DFT results

With optB86b-vdW on r2SCAN geometries, we obtain for Ge diffusion via vacancies in ScAl (space group Pm-3m) (replacing aluminum, with an aluminum-site vacancy as its partner) (remark: the same calculation in r2SCAN missed its lab check; the whole cell distorts, so it may depend on the cell's size; an upper bound) an extrinsic diffusion activation energy (fixed vacancy concentration) of 2.25 eV. With RPBE on r2SCAN geometries, we obtain for W diffusion via vacancies in Ru₂Al₃ (space group I4/mmm) (replacing aluminum, with an aluminum-site vacancy as its partner) (remark: the same calculation in r2SCAN missed its lab check) an extrinsic diffusion activation energy (fixed vacancy concentration) of 1.25 eV.